| Compound | Case | Functional | Remark | Transition level above valence band of amorphous In2O3 (+3/+2) [eV] |
|---|---|---|---|---|
| Hf_In near the a-HfO2/a-In2O3 interface | within non-crystalline In2O3, 3.0 Å from interface no. 1 | DFT-HSE06 | one site in one model; a metastable level; the glass itself may hold the carrier; includes a wider rearrangement of the stack; this method missed its lab check | 1.63 |